DFT results

CoNbSi (space group P-62m), shear strain of +2.25% between the [0001] and [1-100] directions / SCAN / density of states within about 0.2 eV of the Fermi level 0.705 states/eV per atom